First-principles data

When Bi1 Sb1 Se4 in R-3m is calculated with r²SCAN+rVV10, the net magnetization is 0.00 μB/atom. When alphaII-VO(PO4) is calculated with r²SCAN+rVV10, the ρ_calc is 3.51 g cm⁻³ and the atomization energy per atom is 5.72 eV per atom. When L12 Fe3Pd (double counting: fixed, bands: r2scan, kelvin: 600) is calculated with r²SCAN+DMFT at 600 K with a fixed double counting, paramagnetic, the DMFT bandgap Eg in the PM phase is 0.0 eV, the largest long-lived local moment along one axis in paramagnetic DMFT is 2.09 μ_B and the maximum instantaneous local moment along a single axis (DMFT) is 2.54 μ_B. When Ag2 Fe5 Na1 S9 in P2_1 is calculated with r2SCAN meta-GGA, the heat of formation is -0.56 eV per atom. We ran r2SCAN meta-GGA on Mg4 O5 Sr1 in Pmmn and found that its ρ_calc is 3.66 g cm⁻³, its formation energy ΔEcp relative to the most competing phases is 69 meV/atom and its atomization energy per atom is 5.19 eV per atom. When Sr3C4Te in C2/m is calculated with r²SCAN+rVV10, the V/N is 23.3 Å^3/atom. We ran r²SCAN+U on Co1 O4 Zn3 in P3m1 and found that its E(lowest collinear) − E(spin spiral) is 3.4 meV per magnetic atom, its magnitude of the spin-spiral wave vector q is 741 ° per nm, its spin-spiral period is 5 angstrom and its angular deviation δθ from collinearity for the nearest twisted spin pair in the magnetic spiral is 60 deg. We ran r2SCAN meta-GGA on B1 Ga2 Mo1 in P2/c and found that its ρ_calc is 7.00 g cm⁻³, its formation energy ΔEcp relative to the most competing phases is 41 meV/atom, its atomization energy per atom is 4.61 eV per atom and its electronic DOS g(EF) is 0.25 per eV per atom. We ran r2SCAN meta-GGA on Ti4Mn5Al in P4/m and found that its G is 40 GPa and its Young's modulus is 98 GPa. When rhombohedral K2Sn2O3 is calculated with r2SCAN meta-GGA, the heat of formation is -1.58 eV per atom. When Ru1 Sb4 Y3 in Pmc2_1 is calculated with r²SCAN+rVV10, the ρ_calc is 6.68 g cm⁻³, the formation energy ΔEcp relative to the most competing phases is 62 meV/atom, the atomization energy per atom is 4.91 eV per atom and the electronic DOS g(EF) is 0.25 per eV per atom. When C2 Hf2 N1 Ta1 in P3m1 is calculated with r2SCAN meta-GGA, the heat of formation is -1.19 eV per atom.